At the transition-state theory on rev-vdW-DF2//r²SCAN+rVV10 level, the reaction O-H* + SiF4 → O-SiF3* + HF (first ligand exchange) on (101) surface of α-cristobalite SiO₂ with 4.9 Q³ silanols per nm² (1.63 nm² cell) (remark: r2SCAN+rVV10 missed its lab check on barriers) shows a log10 of the pseudo-first-order rate constant (s⁻¹) for reaction of a free site with the gas at 1 Torr and 100 °C of -6.3, a log10 of the pseudo-first-order rate constant (s⁻¹) for reaction of a free site with the gas at 1 Torr and 200 °C of -4.9, a log10 of the pseudo-first-order rate constant (s⁻¹) for reaction of a free site with the gas at 1 Torr and 300 °C of -4.0, a log10 of the pseudo-first-order rate constant (s⁻¹) for reaction of a free site with the gas at 1 Torr and 400 °C of -3.3, a log10 surface reaction rate constant (s⁻¹, from the adsorbed state, 100 °C) of 1.6 and a log10 surface reaction rate constant (s⁻¹, from the adsorbed state, 200 °C) of 3.5.

According to transition-state theory on r²SCAN+rVV10, the etch step (*Ge)GeCl3 + HF(g) → *GeH + GeCl3F(g) (HF breaking the last Ge-Ge back bond) on Ge(111), with one H on each top Ge atom (1.25 nm² cell) (remark: this method missed its lab check on barriers) has a log₁₀[r(1 Torr, 25 °C)/s⁻¹] for reaction from the gas phase (r per free site) of -28.6, a log₁₀[r(1 Torr, 250 °C)/s⁻¹] for reaction from the gas phase (r per free site) of -15.2, a log₁₀[r(1 Torr, 600 °C)/s⁻¹] for reaction from the gas phase (r per free site) of -8.0, a log10 of the elementary-step rate constant in s⁻¹ from the adsorbed state at T = 25 °C of -23.6, a log10 of the elementary-step rate constant in s⁻¹ from the adsorbed state at T = 250 °C of -8.5 and a log10 of the elementary-step rate constant in s⁻¹ from the adsorbed state at T = 600 °C of -0.5.

At the transition-state theory on HSE06-D3(BJ)//r²SCAN+rVV10 level, the etch step (*Si)2SiF2 + Cl2(g) → (*Si)SiClF2 + *SiCl (Cl2 breaking the Si-Si back bond; once the site has reacted with 1 F2) on fluorine-passivated Si(100)-2×1 surface with one fluorine atom on each dimer atom (1.18 nm² cell) (remark: r2SCAN+rVV10 missed its lab check on barriers; a lower path may exist; for an etchant aimed at that atom, though a free one may go elsewhere) shows a log₁₀[r(1 Torr, 25 °C)/s⁻¹] for reaction from the gas phase (r per free site) of -9.2, a log₁₀[r(1 Torr, 250 °C)/s⁻¹] for reaction from the gas phase (r per free site) of -4.2, a log₁₀[r(1 Torr, 600 °C)/s⁻¹] for reaction from the gas phase (r per free site) of -1.4, a log10 of the elementary-step rate constant in s⁻¹ from the adsorbed state at T = 25 °C of -2.8 and a log10 of the elementary-step rate constant in s⁻¹ from the adsorbed state at T = 250 °C of 3.5.